DFT results

[DFT-r2SCAN] Se₂Y in No. 129: mean Bader charge on yttrium atoms = 1.95 e, mean Bader charge on selenium atoms = -0.98 e
[DFT-r2SCAN] Si₄Sr₃Zn₂ in No. 12: 11 component of the elastic stiffness tensor in Voigt notation = 105 GPa, 12 component of the elastic stiffness tensor in Voigt notation = 29.3 GPa, 13 component of the elastic stiffness tensor in Voigt notation = 31.3 GPa, 22 component of the elastic stiffness tensor in Voigt notation = 133 GPa, 23 component of the elastic stiffness tensor in Voigt notation = 32.1 GPa, 33 component of the elastic stiffness tensor in Voigt notation = 123 GPa
[DFT-r2SCAN] CeO₈PbSr₄ in No. 10: closest Pb–O contact distance = 2.12 angstrom, closest Ce–O contact distance = 2.19 angstrom, closest Sr–O contact distance = 2.51 angstrom
[DFT-r2SCAN] VWZr in No. 74: relative change in magnetic moment per unit volumetric strain, (dM/M)/(dV/V) = 20.8, bulk modulus (K) = 176 GPa
[r2SCAN+U+rVV10] K2NiCl5 in I4mm: K-site Vzz = 0.74 ×10²¹ V/m², electric field gradient asymmetry η at the potassium nucleus = 0.05, modulus of the potassium nuclear quadrupole coupling e²Qq/h = 1.08 MHz, highest-frequency K NQR line = 0.538 MHz, Ni-site Vzz = 0.85 ×10²¹ V/m², electric field gradient asymmetry η at the nickel nucleus = 0.00
[DFT-r2SCAN] CuInPdRh in No. 216: imaginary part of the dielectric constant due to interband transitions at 0.5 eV = 14, imaginary part of the dielectric constant due to interband transitions at 0.75 eV = 25, imaginary part of the dielectric constant due to interband transitions at 1 eV = 31, imaginary part of the dielectric constant due to interband transitions at 1.25 eV = 28, imaginary part of the dielectric constant due to interband transitions at 1.5 eV = 22, imaginary part of the dielectric constant due to interband transitions at 2 eV = 18
[DFT-r2SCAN] Ir₂MnV in No. 25: modulus of the manganese nuclear quadrupole coupling e²Qq/h = 17.3 MHz, highest-frequency Mn NQR line = 4.79 MHz
[r2SCAN+rVV10] Br₆Na₃Pu in No. 146: energy offset ΔE to the next same-spin valence band = 0.21 eV, separation of the valence-band edges of the two spin channels = 1.82 eV
[DFT-r2SCAN] Ca₁₁Mn₂N₁₀ in No. 8: VBM offset between the two spin channels = 0.31 eV, absolute difference between majority- and minority-spin CBM energies = 0.59 eV
[r2SCAN+rVV10] Ca₂PaRb₃S₆ in No. 12: Ca-site Vzz = 1.01 ×10²¹ V/m², electric field gradient asymmetry η at the calcium nucleus = 0.16, modulus of the calcium nuclear quadrupole coupling e²Qq/h = 0.998 MHz, highest-frequency Ca NQR line = 0.213 MHz, Pa-site Vzz = 9.67 ×10²¹ V/m², electric field gradient asymmetry η at the protactinium nucleus = 0.09
[DFT-r2SCAN] AuS₂Sc in No. 15: energy spacing of the two uppermost valence bands = 0.06 eV
[DFT-r2SCAN] InPd₂Sm₂ in No. 127: Pd-site Vzz = 11.9 ×10²¹ V/m², electric field gradient asymmetry η at the palladium nucleus = 0.41, modulus of the palladium nuclear quadrupole coupling e²Qq/h = 190 MHz, highest-frequency Pd NQR line = 55.2 MHz, In-site Vzz = 7.78 ×10²¹ V/m², electric field gradient asymmetry η at the indium nucleus = 0.00
[DFT-r2SCAN] C₅SSc₁₂ in No. 12: closest Sc–C contact distance = 2.29 angstrom, closest Sc–S contact distance = 2.51 angstrom
[r2SCAN+U] CrGe₂O₈Pa in No. 119: crystal density = 6.34 g/cm3
[DFT-r2SCAN] Ca₃GaZn₃ in No. 12: shear modulus μ = 22.3 GPa, Young's modulus = 56.9 GPa, Poisson's ratio = 0.27, crystal density = 3.84 g/cm3, bulk modulus (K) = 41.9 GPa, universal anisotropy index A^U = 0.26
[DFT-r2SCAN] In₆Mn₆Y in No. 44: DOS at EF = 0.59 per eV per atom
[DFT-r2SCAN] CaNi₆Si₄ in No. 187: closest Ni–Si contact distance = 2.29 angstrom, closest Ca–Si contact distance = 2.89 angstrom
[DFT-r2SCAN] As₂AuCa₂ in No. 12: volume = 23.7 Å3/atom
[DFT-r2SCAN] Ca2CuRhO6 in P21/c: average Bader volume per Ca atom = 11.0 Å^3, average Bader volume per Cu atom = 7.8 Å^3, average Bader volume per Rh atom = 9.9 Å^3, average Bader volume per O atom = 11.9 Å^3
[r2SCAN+U] BaCu₂F₈Rh in No. 12: calculated band-gap energy = 0.00 eV
[DFT-r2SCAN] Al₂Ga₃Zn in No. 2: imaginary part of the dielectric constant due to interband transitions at 3 eV = 8.2, imaginary part of the dielectric constant due to interband transitions at 5 eV = 1.4
[DFT-r2SCAN] Ag₂AlSc in No. 225: orbital-resolved DOS at EF for Sc 3d (eV⁻¹ per Sc atom) = 0.82, orbital-resolved DOS at EF for Ag 4d (eV⁻¹ per Ag atom) = 0.058, orbital-resolved DOS at EF for Al 3p (eV⁻¹ per Al atom) = 0.33
[DFT-r2SCAN] C₂GaHf₄Mg in No. 187: CIELAB lightness = 71, redness (a*) = 3, b* (CIELAB color) = 3, chroma C* = 4
[r2SCAN shifted to the HSE06 gap with spin–orbit coupling] Bi₂Se₃ in No. 11: calculated energy difference ΔE (absorption onset minus band gap) = 0.19 eV, absorption threshold for vertical transitions at α = 10 μm⁻¹ = 1.34 eV, direct absorption coefficient at 589 nm = 40 per μm, ideal solar cell efficiency η (thickness L = 0.5 μm, direct absorption) = 18.7 %